According to PBEsol ΔSCF on r2SCAN+rVV10 geometries, a C atom (in a molecule with no bond to the surface; bonded to 2 H, N and C; one of 2 alike) of intact adsorbed HNEt2 on a-SiO2 with OH coverage of 4.1 nm⁻² (coverage 0.69 per nm²) (remark: not checked against measurements; one small patch, and a learned potential made the glass; the surface is metastable, as it has a lower form; at best metastable, as a reacted form is lower) has a core-level C 1s binding-energy shift (relative to C bonded to 2 H, N and C in gaseous HNEt2) of -0.18 eV.

At the HSE06 ΔSCF on r2SCAN+rVV10 geometries level, a C atom (bonded to 2 H, N and C; one of 2 alike) of intact adsorbed SiH3(NEt2) on a-HfO2 with OH coverage of 6.7 nm⁻² (coverage 0.84 per nm²) (remark: not checked against measurements; one small patch, and a learned potential made the glass) shows a core-level C 1s binding-energy shift (relative to C bonded to 2 H, N and C in gaseous SiH3(NEt2)) of -0.96 eV.